Calculated properties

| Formula | Symmetry | System | Theory | Remark | Substitutional energy [eV] |
|---|---|---|---|---|---|
| Ti4SnPN2 | P-6m2 | Zr substituting for Ti (site 2 of 2), 1 in 16 | DFT (r2SCAN) | - | 0.1 |
| orthorhombic Ba1 Ir2 Sn2 | Cmme | iridium-site platinum (4-fold site), 1/12 substitution | hybrid DFT (HSE06) | - | -0.6 |
| ZrSnSe4 | I-4 | Sb substituting for Sn, 1 in 5 | PET-OMat-S (machine-learned potential) | - | 1.0 |
| monoclinic ordered Cd₀.₂₅Zn₀.₇₅S₀.₅Te₀.₅ | Cm | zinc-site silver (site 6 of 6), 1/12 substitution | MACE-MPA-0+D3(BJ) (machine-learned potential) | - | 0.9 |
| trigonal tungsten hemicarbide | P-31m | tungsten-site molybdenum, 1/18 substitution | PET-OMat-S (machine-learned potential) | - | -0.3 |
| orthorhombic B4 Ga1 P5 | Imm2 | boron-site aluminum (site 1 of 2), 1/12 substitution | DFT (LDA) | doubtful: it includes the strain energy of another functional's geometry | 0.5 |
| rhombohedral Al6 As3 In1 P4 | R3m | phosphorus-site sulfur (site 3 of 4), 1/12 substitution | DFT-PBEsol | doubtful: it relaxed to a cell whose proportions differ from the given one's by over 8% | 0.3 |
| rhombohedral Sb2 Sn1 Te4 | R-3m | antimony-site niobium, 1/8 substitution | hybrid DFT (HSE06) | doubtful: it includes the strain energy of another functional's geometry | -0.4 |